formula & symmetry & theory & calculated E_gap [eV] \\
\hline
BaPd2Sn2 & C2/m, No. 12 & GAM & 0.00 \\